compound; space group; expt.; functional; bulk modulus [GPa]
YHfNi4; F-43m, #216; -; SevenNet-0 (machine-learned potential); 154
InAlN2; R-3m; -; r2SCAN; 224
ferroelectric lithium tantalate; R3c, #161; bulk modulus = 126.36 GPa (trigonal, 298 K, adiabatic, Hill average of single-crystal elastic constants); PBEsol; 128
Ga4Te3S; Cm, #8; -; MACE-MPA-0+D3(BJ) (machine-learned potential); 31